| Formula | Space group | Case | Theory | Result |
|---|---|---|---|---|
| Ga4SbBi3 | R3m | - | optB88-vdW | mean density of states in a window of roughly ±0.2 eV centred on EF 0.074 states/eV per atom |
| Cr-Ru-Ir compound CrRu2Ir6 | C2/m | -0.8% biaxial strain in the (001) plane | PBEsol | volume 13 Å3/atom |
| In2PAs | Pm | +2.4% biaxial strain in the (001) plane | PBEsol | energy difference ΔE with respect to the unstrained lattice 10.47 meV/atom; mean in-plane stress (negative in compression) 2.647 GPa |
| tantalum oxide (Ta6O) | C2/m | - | PBEsol | volume 16 Å3/atom |
| Ti-Pd compound Ti3Pd13 | P-6m2 | - | PBEsol | volume 15 Å3/atom |
| nickel palladium tin antimonide (Ni6Pd2Sn3Sb) | Pmm2 | -0.5% uniaxial strain along [001] | PBEsol | volume 16 Å3/atom |
| Ti5C4N | Immm | +2.25% biaxial strain in the (010) plane | r2SCAN | a-axis length 3.120 Å; lattice parameter b 4.265 Å; cell parameter along the c axis 15.61 Å; density ρ 4.819 g cm⁻³; mean NN distance 2.133 Å; min. N–1NN distance 2.133 Å |
| Ti-Au-Sn compound TiAu6Sn | C2/m | +2.25% biaxial strain in the (001) plane | MS-PBEl | mean density of states in a window of roughly ±0.2 eV centred on EF 0.465 states/eV per atom |